Within optB88-vdW, rhombohedral BiSb₃ (R3̄m) is found to have a mean atomic volume of 35.5 Å³ per atom.
SiGe (P63mc) (+0.5% biaxial strain in the (10-10) plane) was studied in revTPSS, where its strain energy per atom equals 0.600 meV/atom and its mean in-plane normal stress in the tension-positive convention equals 0.908 GPa.
Within OFR2, monoclinic TaWV₂C₄ (P2/m) is found to have an electronic density of states near the Fermi level (within about 0.2 eV) of 0.463 states/eV per atom.
Within HSE06, AgInTe2 (R3m) is found to have an electronic density of states near the Fermi level (within about 0.2 eV) of 0.059 states/eV per atom.